Calculated properties

When LiCsS (R-3m) is calculated with PET-OMAD-S (machine-learned potential), the bulk modulus is 16 GPa.
We ran BEEF-vdW on SnHgAgCuS4 (I-4) (+2.25% biaxial strain in the (001) plane) and found that its mean atomic volume is 25 Å³/atom.
We ran r²SCAN+rVV10 on CoTiSi (P4/nmm) (at 10 GPa) and found that its average DOS within approximately ±0.2 eV of the Fermi level is 0.709 states/eV per atom.
When CsLuGaF7 (Amm2) is calculated with DFT (PBEsol), the calculated VBM–CBM gap is 4.2 eV.
We ran DFT (r2SCAN) on IrRuSc2 (P4/mmm) and found that its ρ(300 K) is 4 μΩ-cm.
We ran DFT (r2SCAN) on ZnMg3NaPAs2 (Pmm2) (remark: doubtful) and found that its orientationally averaged effective hole mass (harmonic average) is 0.397 m0.
When zinc-blende GaN (F-43m) (+3% shear strain between [110] and [001]) is calculated with PET-MAD-S 1.6 (machine-learned potential), the strain-induced change in total energy is 5.129 meV per atom and the shear stress τ is 4.806 GPa.
When SnPbZnMgS4 (P2/m) is calculated with hybrid DFT (HSE06), the calculated smallest valence-to-conduction band gap at the same k-point is 0.753 eV.